Computed values

Task: estimate the hybrid DFT (HSE06) result for a slab model of the (100) surface of SnGeSiN4 (thickness: approx. 14 Å, indexing: ordered cell).
Answer: ionization potential 4.9 eV